DFT results

Compound, Symmetry, System, Method, Remark, Result
interstitially incorporated K in amorphous In₂O₃, -, "charge +1 e, most stable site in each amorphous cell, cell-averaged", r²SCAN, this method missed its lab check; a learned potential made the glass, separation of the potassium atom from its closest neighbor 2.45 angstrom
interstitially incorporated K in amorphous La₂Si₂O₇, -, "charge +1 e, most stable site in each amorphous cell, cell-averaged", r²SCAN, this method missed its lab check; a learned potential made the glass, separation of the potassium atom from its closest neighbor 2.55 angstrom
interstitially incorporated K in amorphous AlN, -, "charge +1 e, most stable site in each amorphous cell, cell-averaged", r²SCAN, this method missed its lab check; a learned potential made the glass, separation of the potassium atom from its closest neighbor 2.52 angstrom
a-SiOₓ with x = 1.5 and one extra K atom, -, "charge +1 e, most stable site in each amorphous cell, cell-averaged", r²SCAN, this method missed its lab check; the glass is a bond-switching model, separation of the potassium atom from its closest neighbor 2.78 angstrom
Si, Fd-3m, "interstitial K at the Frank partial of interstitial type, Burgers vector 1/3⟨111⟩, line along ⟨110⟩, fault plane (111), core structure: 5/7 ring, with every atom fourfold, one defect per 15.4 Å of line", r²SCAN, -, "nearest-neighbor distance of K at the dislocation core, charge state 0 2.9 angstrom; Löwdin atomic charge of K at the dislocation core (defect charge state 0) 0.81 e; local magnetic moment of K at the dislocation core, charge state 0 (Hirshfeld partitioning) 0.01 μB; separation between the most favourable binding site and the centre of the dislocation core in charge state 0 2.7 angstrom; excess Voronoi volume, in the undecorated dislocation core, of the lowest-energy site for defect charge 0 4.2 %"
interstitially incorporated K in amorphous ZrO₂, -, "charge +1 e, most stable site in each amorphous cell, cell-averaged", r²SCAN, this method missed its lab check; a learned potential made the glass, separation of the potassium atom from its closest neighbor 2.43 angstrom
interstitially incorporated K in amorphous InGaZnO₄, -, "charge +1 e, most stable site in each amorphous cell, cell-averaged", r²SCAN, this method missed its lab check; a learned potential made the glass, separation of the potassium atom from its closest neighbor 2.52 angstrom
an extra K atom in amorphous Al3O3N, -, "charge +1, mean over cells' lowest sites", r²SCAN, this method missed its lab check; a learned potential made the glass, separation of the potassium atom from its closest neighbor 2.48 angstrom